DFT results

- isoferroplatinum (FePt3), ε_biax = +0.8% in the (001) plane: hybrid DFT (HSE06) (remark: not the ground state) frequency of the lowest Γ-point optical mode (negative values denote imaginary frequencies) 110.2 cm-1
- BaPd2Sn2 (No. 2): BEEF-vdW V/N 26.4 A^3/atom